| crystal | space group | case | method | remark | result |
|---|---|---|---|---|---|
| BaHfZn2 | P4/mmm | -1% uniaxial strain along [110] | SevenNet-l3i5 (machine-learned potential) | doubtful: it relaxed to a cell whose proportions differ from the given one's by over 8% | energy relative to the unstrained cell 0.647 meV/atom; uniaxial stress, positive in tension -0.842 GPa |
| Ta3VO8 | P2/m | biaxial ε_∥ = -1%, (001) plane | r2SCAN meta-GGA | doubtful | energy relative to the unstrained cell 1.596 meV/atom |
| B1 calcium sulfide | - | +2% [001] uniaxial strain | B3LYP | doubtful: it includes the strain energy of another functional's geometry | energy relative to the unstrained cell 1.088 meV/atom |
| Cd4HfSnO8 | P2/m | biaxial ε_∥ = -1%, (010) plane | MACE-MPA-0 (machine-learned potential) | - | energy relative to the unstrained cell 2.156 meV/atom; mean in-plane stress, positive in tension -2.624 GPa |